Calculated properties

Calculations on tetragonal Ba$_{5}$Sb$_{2}$OS in P4/mmm with MACE-MPA-0 (machine-learned potential) yield a volume of 37.4 Å³/atom.
Calculations on cubic cesium lead chromium chloride (Cs$_{2}$PbCrCl$_{6}$) in Fm$\bar{3}$m (FM ordering) with r²SCAN yield a volume of 30.3 Å³/atom.
Calculations on tetragonal Ba$_{4}$Zn$_{6}$TlInSn$_{8}$ in I$\bar{4}$2m with PET-OMat-S (machine-learned potential) yield a volume of 28.1 Å³/atom.
With GGA-PBEsol, we obtain for monoclinic barium lanthanum tantalum oxide (Ba$_{2}$LaTaO$_{6}$) in C2/m (uniaxial strain ∥ [100]: +0.5%) a volume of 15.9 Å³/atom.
Calculations on orthorhombic dicobalt germanide in Pnma (uniaxial strain ∥ [010]: +1.6%) with PET-OMat-S (machine-learned potential) yield a volume of 11.6 Å³/atom.
With r²SCAN, we obtain for tetragonal ZrPt$_{5}$Co$_{2}$ intermetallic in I4/mmm a volume of 14.9 Å³/atom.
With r2SCAN+rVV10, we obtain for monoclinic tin bismuth sulfide (SnBiS) in C2/m (P = 3 GPa) a volume of 27.8 Å³/atom.
With LDA, we obtain for monoclinic H$_{4}$CrO$_{2}$Cl$_{2}$ in C2/m (parallel magnetic moments) a volume of 11.2 Å³/atom.
With LDA, we obtain for gamma titanium aluminide (uniaxial strain ∥ [110]: +2.25%) a volume of 15.4 Å³/atom.
With r²SCAN, we obtain for tetragonal scandium zirconium phosphide (ScZrP$_{2}$) in P4/mmm a volume of 18.6 Å³/atom.
With AM05, we obtain for rhombohedral magnesium scandium zirconium oxide (MgSc$_{2}$ZrO$_{6}$) in R3 a volume of 11.6 Å³/atom.
With SevenNet-l3i5+D3(BJ) (machine-learned potential), we obtain for H2GaCl5 in P1 a volume of 23.9 Å³/atom.